First-principles data

Q: What does r2SCAN give for orthorhombic MoTa7 in Cmmm (-2.4% biaxial strain in the (010) plane)?
A: The minimum optical phonon frequency ω_min at the Γ point (imaginary modes negative) is 96.84 cm⁻¹.

Task: estimate the HSE06 result for rhombohedral TaAgCl6 in R-3.
Answer: minimum optical phonon frequency ω_min at the Γ point (imaginary modes negative) 31.28 cm⁻¹